DFT results

Task: estimate the HSE06 result for ordered CaTa0.5Nb0.5O2F in Pm.
Answer: calculated band gap 2.16 eV